First-principles data

r²SCAN predicts that AlGa3PAs3 (Pmm2, no. 25) (+1.5% uniaxial strain along [010]) has a first-shell As bond distance (max.) of 2.459 Å and a mean lateral strain ε_lat of -0.340 %. GGA-PBEsol predicts that Sn3As2SeS5 (P1, no. 1) has a first-shell As bond distance (max.) of 2.455 Å. HSE gives In3AlAs2Sb2 (Cmm2) a first-shell As bond distance (max.) of 2.683 Å. r²SCAN predicts that CuAuCs4As2 (C2/m, no. 12) (-1.5% uniaxial strain along [100]) has a first-shell As bond distance (max.) of 2.503 Å and a mean lateral strain ε_lat of 0.676 %. r²SCAN gives NbAs2 (C2/m, no. 12) (+1.5% biaxial strain in the (001) plane) a first-shell As bond distance (max.) of 3.112 Å and a (001) out-of-plane strain of -0.828 %. r²SCAN predicts that Al6As5Sb (C222) (at 2 GPa) has a first-shell As bond distance (max.) of 2.459 Å and a volumetric strain of -2.590 %. HSE predicts that Ga3InAs4 (Pmm2, no. 25) (-0.5% biaxial strain in the (010) plane) has a first-shell As bond distance (max.) of 2.618 Å and a (010) out-of-plane strain of 0.283 %. r²SCAN gives WAs2 (C2/m, no. 12) (+1% biaxial strain in the (001) plane) a first-shell As bond distance (max.) of 2.987 Å and a (001) out-of-plane strain of -0.636 %. r²SCAN gives Ga3InNAs3 (Pm, no. 6) (+2% biaxial strain in the (010) plane) a first-shell As bond distance (max.) of 2.706 Å and a (010) out-of-plane strain of -1.115 %. r²SCAN gives Al3InPAs3 (Pmm2, no. 25) (-3% uniaxial strain along [010]) a first-shell As bond distance (max.) of 2.599 Å and a mean lateral strain ε_lat of 0.752 %. HSE predicts that In4AlGaP2As4 (Cm) (-0.75% biaxial strain in the (001) plane) has a first-shell As bond distance (max.) of 2.637 Å and a (001) out-of-plane strain of 0.413 %. r²SCAN+D3(BJ) predicts that As2Se3 (C2/m, no. 12) (+1.5% uniaxial strain along [100]) has a first-shell As bond distance (max.) of 2.851 Å and a mean lateral strain ε_lat of -0.208 %. r²SCAN predicts that Al4P2AsSb (Amm2, no. 38) has a first-shell As bond distance (max.) of 2.488 Å. HSE predicts that Al2Cs2As2S (C2/m, no. 12) (at 4 GPa) has a first-shell As bond distance (max.) of 2.478 Å and a volumetric strain of -10.62 %. r²SCAN predicts that Al2InAs3 (Imm2, no. 44) (-1.2% biaxial strain in the (001) plane) has a first-shell As bond distance (max.) of 2.634 Å and a (001) out-of-plane strain of 1.182 %.